- strontium titanium oxide (#99): TPSS (remark: doubtful: it includes the strain energy of another functional's geometry) energy relative to the R3m structure 0.19 meV/atom
- ilmenite cadmium metastannate (#148): r2SCAN meta-GGA energy relative to the R3m structure -271.1 meV/atom
- 4H-silicon carbide, relaxed from P63mc: rev-vdW-DF2 energy relative to the R3m structure 0.58 meV/atom
- cubic barium titanium oxide: rigid-ion Morse (force field) energy relative to the R3m structure 0.00 meV/atom
- hexagonal GeSb2Te4 (R-3m): DFT-LDA energy relative to the R3m structure 91.97 meV/atom
- SiSn (P63mc), started as P63mc (form 1): GFN1-xTB (tight binding) energy relative to the R3m structure 4.47 meV/atom
- MgCdTe2 (P-4m2): DFT (PBEsol) energy relative to the R3m structure 1.07 meV/atom
- zinc germanium nitride (#156): r2SCAN meta-GGA (remark: doubtful: it includes the strain energy of another functional's geometry) energy relative to the R3m structure 9.58 meV/atom